DFT results

Ti2TaCu3 (P3m1) was studied in MS2, where its density of states within about 0.2 eV of the Fermi level equals 1.052 states/eV per atom.